Simulation summary

* Mn substituting for Si at the (101) twin boundary in MnP-type NiSi, 0.99 solute atoms per nm²: PBEsol (remark: not checked against measurements; a lower structure may exist) segregation energy from the same sort of site in bulk NiSi (negative if bound) (most stable site) -0.34 eV